Simulation summary

Compound & Symmetry & Case & Theory & Remark & Result \\
\hline
gas-phase dissociative ionization e⁻ + RhCp(CO)(OH2) → Rh(CO)(OH2) + Cp⁺ + 2 e⁻ & - & - & PBE0-D3(BJ)//ωB97X-D3(BJ) & not checked against measurements & thermochemical onset at 0 K 11.03 eV \\
ZrIr & Cmcm & axes a < c < b & r2SCAN + Boltzmann transport with electron-phonon scattering & this method missed its lab check & electrical resistivity due to phonon scattering at 295 K, current along a 7.33 μΩ·cm; electron-phonon resistivity at 295 K along [010] 42.4 μΩ·cm; ρph along the c axis at 295 K 14.5 μΩ·cm; 295 K lattice-scattering resistivity ρph (harmonic mean over the three principal axes) 13.1 μΩ·cm; carrier mean free path of the electrons at 295 K, as the ρλ product over the electron-phonon resistivity 12.9 nm \\